formula & case & theory & remark & result \\
\hline
amorphous InGaZnO4 (cooled at 270 K/ps) & O atom (bonded to 1 Ga and 2 Zn; to 1 Ga and 3 Zn without the defect; 3.12 Å from the defect) at an O vacancy holding one H (charge -1; as H on metal; the missing O was bonded to 2 In and 1 Ga; nearest metals Zn at 1.5 Å, In at 1.9 Å, Zn at 2.1 Å, Zn at 2.6 Å and Ga at 3.0 Å) & LAK on r2SCAN geometries & such values missed their lab check; a learned potential made the glass; metals trap two of the electrons, and in HSE06 such forms are almost never as stable as charge +1; includes a lasting rearrangement of the glass; the sign means little, as η is near 1 & nuclear quadrupole coupling constant C_Q of ¹⁷O -3.54 MHz \\
amorphous In-Zn oxide (In:Zn = 1:2) & O atom (bonded to 2 In and 1 Zn; 3.98 Å from the defect) at an O vacancy (charge 0; the missing O was bonded to 1 In and 3 Zn; nearest metals In at 1.9 Å, Zn at 2.0 Å, Zn at 2.5 Å, Zn at 2.6 Å and Zn at 3.3 Å) & HSE06 on r2SCAN geometries & such values missed their lab check; a learned potential made the glass; the structure isn't a minimum in HSE06; includes a lasting rearrangement of the glass & nuclear quadrupole coupling constant C_Q of ¹⁷O 5.50 MHz \\
a-In–Ga–Zn–O with cation ratio In:Ga:Zn = 4:2:3 & O atom (bonded to 3 In and 1 Zn; 2.90 Å from the defect) at interstitial H (charge -1; as H on metal; nearest metals Zn at 1.7 Å, Zn at 1.8 Å, In at 2.4 Å, In at 3.2 Å and Ga at 3.2 Å) & r2SCAN meta-GGA & such values missed their lab check; a learned potential made the glass; usually not the lowest form at this charge; includes a lasting rearrangement of the glass & nuclear quadrupole coupling constant C_Q of ¹⁷O -1.36 MHz; electric field gradient asymmetry parameter 0.82 \\
a-In–Ga–Zn–O with cation ratio In:Ga:Zn = 1:1:4 & O atom (bonded to 1 In, 1 Ga and 2 Zn; to 1 Ga and 2 Zn without the defect; 3.86 Å from the defect) at interstitial H (charge +1; as a hydroxyl; nearest metals Zn at 2.3 Å, Zn at 2.4 Å, Zn at 2.4 Å, In at 2.5 Å and Zn at 2.6 Å) & r2SCAN meta-GGA & such values missed their lab check; a learned potential made the glass; includes a lasting rearrangement of the glass & nuclear quadrupole coupling constant C_Q of ¹⁷O 3.60 MHz; electric field gradient asymmetry parameter 0.58 \\
a-InGaO (In:Ga = 1:5) & O atom (bonded to 2 Ga; to 1 In and 2 Ga without the defect; 1.52 Å from the defect) at interstitial H (charge -1; as a hydroxyl; nearest metals Ga at 2.5 Å, Ga at 2.5 Å, Ga at 2.7 Å, Ga at 3.0 Å and Ga at 3.1 Å) & LAK on r2SCAN geometries & such values missed their lab check; a learned potential made the glass; metals trap two of the electrons, and in HSE06 such forms are almost never as stable as charge +1; includes a lasting rearrangement of the glass & nuclear quadrupole coupling constant C_Q of ¹⁷O 3.90 MHz \\
a-In–Ga–Zn–O with cation ratio In:Ga:Zn = 5:1:6 & O atom (bonded to 1 In and 3 Zn; 3.23 Å from the defect) at interstitial H (charge +1; as a hydroxyl; nearest metals Zn at 2.2 Å, Zn at 2.3 Å, Zn at 2.4 Å, In at 2.8 Å and In at 2.9 Å) & r2SCAN meta-GGA & such values missed their lab check; a learned potential made the glass & nuclear quadrupole coupling constant C_Q of ¹⁷O 1.14 MHz; electric field gradient asymmetry parameter 0.43 \\
a-In$_{2}$O$_{3}$ & O atom (bonded to 4 In; 2.81 Å from the defect) at an O vacancy holding two H (charge +2; as one H on metal and a hydroxyl; the missing O was bonded to 4 In; nearest metals In at 1.9 Å, In at 2.2 Å, In at 2.3 Å, In at 2.5 Å and In at 3.7 Å) & r2SCAN meta-GGA & such values missed their lab check; a learned potential made the glass & nuclear quadrupole coupling constant C_Q of ¹⁷O 2.12 MHz; electric field gradient asymmetry parameter 0.57 \\
amorphous In-Ga-Zn oxide (In:Ga:Zn = 2:2:1) & O atom (bonded to 1 In, 1 Ga and 1 Zn; 3.01 Å from the defect) at interstitial H (charge -1; as H on metal; nearest metals Ga at 1.6 Å, In at 2.7 Å, Zn at 2.8 Å, In at 3.1 Å and Ga at 3.5 Å) & r2SCAN meta-GGA & such values missed their lab check; a learned potential made the glass; usually not the lowest form at this charge; includes a lasting rearrangement of the glass & nuclear quadrupole coupling constant C_Q of ¹⁷O 5.20 MHz; electric field gradient asymmetry parameter 0.34 \\
a-In–Ga–Zn–O with cation ratio In:Ga:Zn = 1:3:2 & O atom (bonded to 1 In, 1 Ga and 1 Zn at 1.83 to 2.16 Å), quenched, defect-free, sample ID 2 & HSE06 on r2SCAN geometries & such values missed their lab check; a learned potential made the glass & nuclear quadrupole coupling constant C_Q of ¹⁷O 4.83 MHz \\
a-In–Ga–Zn–O with cation ratio In:Ga:Zn = 1:2:1 & O atom (bonded to 2 In and 2 Ga; 2.18 Å from the defect) at an O vacancy (charge +2; the missing O was bonded to 1 In and 2 Ga; nearest metals Ga at 2.1 Å, In at 2.4 Å, Ga at 2.5 Å, Ga at 3.2 Å and Ga at 3.4 Å) & r2SCAN meta-GGA & such values missed their lab check; a learned potential made the glass & nuclear quadrupole coupling constant C_Q of ¹⁷O 2.95 MHz; electric field gradient asymmetry parameter 0.34 \\
a-GaZnO (Ga:Zn = 5:1) & O atom (bonded to 3 Ga; 3.94 Å from the defect) at an O vacancy holding one H (charge +1; as H on metal; the missing O was bonded to 3 Ga; nearest metals Ga at 1.7 Å, Ga at 1.8 Å, Ga at 2.2 Å, Ga at 3.5 Å and Ga at 3.5 Å) & r2SCAN meta-GGA & such values missed their lab check; a learned potential made the glass & nuclear quadrupole coupling constant C_Q of ¹⁷O 4.88 MHz; electric field gradient asymmetry parameter 0.33 \\
a-In–Ga–Zn–O with cation ratio In:Ga:Zn = 3:1:2 & O atom (bonded to 3 In and 1 Zn; 3.01 Å from the defect) at interstitial H (charge +1; as a hydroxyl; nearest metals In at 2.6 Å, In at 2.6 Å, In at 2.7 Å, Ga at 2.8 Å and Ga at 2.9 Å) & r2SCAN meta-GGA & such values missed their lab check; a learned potential made the glass & nuclear quadrupole coupling constant C_Q of ¹⁷O 2.23 MHz; electric field gradient asymmetry parameter 0.88 \\